Computed values

ZrO2/SiO2 on Si(001), mean line of the regular O atoms inside the amorphous SiO2 on the channel's upper face in a stack by PBEsol on HSE06 geometries (remark: one small model of the interface) -> standard deviation over atoms of the initial-state O 1s shift 0.15 eV
elemental rhodium (space group Fm-3m), cleavage fracture along a (111) sheet of N_i defects, 4.0 N atoms/nm² (1 per 4 primitive surface cells), charge-neutral supercell, cleaved between atomic layers 2.19 Å apart, N on the relaxed cleavage surface by r²SCAN -> Bader charge of N -0.69 e, shortest N-Rh distance 1.894 Å, height of N above the outermost host atom 1.03 Å
antipolar Pbca-Hf0.5Zr0.5O2 with 6.25% of the host cations replaced by yttrium and 1.56% of the oxygen sites left vacant to compensate, epitaxial constraint: polar phase (111), biaxial strain -2%, orientation of lowest energy for this phase, 1 SQS, Hf15Zr15Y2O63 by r²SCAN (remark: not checked against measurements) -> calculated band gap (counting any defect levels) 3.91 eV
the gas-phase abstraction AlCl3 + SiH3 → AlCl2 + SiH3Cl by r2SCAN-D4//ωB97X-D3(BJ) (remark: the same calculation in ωB97M-V missed its lab check on activation energies; the saddle lies below the separated products) -> activation enthalpy at 298 K (from separated reactants, doublet path) 10.3 kJ/mol
Bi-doped Ge (Fd-3m, 8.1×10²⁰ cm⁻³, 1.85 at.% substitutional Bi), periodic neutral impurities, r2SCAN lattice of the undoped host, spin-orbit coupling neglected, conduction band minimum taken at the L point by r²SCAN (remark: not checked against measurements; the sampled k-points may miss some valleys) -> Fermi level above the conduction band edge (undoped host with as many electrons in jellium) 0.432 eV
4H-carborundum, Nb_{Si} center, 4H polytype, charge +1, on the Si site with 4 C at 1.88 to 1.89 Å, atom: C with 3 Si at 1.88 to 1.89 Å and 1 Nb at 2.02 Å, 2.0 Å from the defect by PBEsol ΔSCF on r2SCAN geometries (remark: such values missed their lab check) -> core-level C 1s binding-energy shift (relative to the same site in the perfect crystal) 0.27 eV, core-level C 1s binding-energy shift (relative to the mean over C's sites in the perfect crystal) 0.25 eV
low-density a-InGaZnO4 (ρ = 4.75 g/cm³), Ga atom (bonded to 4 O; 3.03 Å from the defect) at interstitial H (charge -1; as a hydroxyl; nearest metals Ga at 2.4 Å, In at 2.5 Å, In at 2.6 Å, In at 2.8 Å and Ga at 3.0 Å) by r²SCAN (remark: such values missed their lab check; a learned potential made the glass; it may ionize in a larger cell; metals trap two of the electrons, and in HSE06 such forms are almost never as stable as charge +1; the sign means little, as η is near 1) -> quadrupole coupling C_Q of ⁷¹Ga -21.3 MHz, field-gradient asymmetry η 0.95
HfO2:Al (Pca2₁, 6.25% cation-site substitution, 1.56% of O sites vacant for charge balance), (001) film, +1% biaxial strain, Hf30Al2O63 SQS cell, homogeneous polarization switching via Pbcm with O crossing the cation planes by r²SCAN (remark: the same calculation in r2SCAN+rVV10 missed its lab check; real films switch at far lower fields) -> intrinsic coercive field from the path's steepest slope (forward) 20.9 MV/cm, intrinsic coercive field from the path's steepest slope (backward) 17.6 MV/cm
gas-phase dissociation SiHMe⁻ → SiH + CH3⁻ by ωB97M-V//ωB97X-D3(BJ) (remark: not checked against measurements) -> dissociation energy at 0 K 3.74 eV
cubic diamond (carbon), C_{i} center, charge -1, spin 1/2, about C2v symmetry, nucleus: C with 4 C at 1.40 to 1.58 Å, 2.2 Å from the atom with the most spin, mean of 2 alike by r2SCAN on HSE06 geometries -> net spin on the atom (in its Voronoi cell) 0.041 electrons
wz-AlN:Zn,Zr with 16.7% Zn and 16.7% Zr as percentages of all cation sites, (0001) layer biaxially strained by 0%, one Al32Zn8Zr8N48 quasirandom cell, no configurational averaging by HSE06 on r2SCAN+rVV10 geometries (remark: this method missed its lab check) -> calculated band gap (counting any defect levels) 2.98 eV
SiH4 adsorbate on Si(111) with a complete Si–H termination layer, adsorbed as the whole molecule, 0.87 per square nanometre by ωB97M-V//r2SCAN+rVV10 (remark: not checked against measurements) -> adsorption energy (negative if bound) -0.17 eV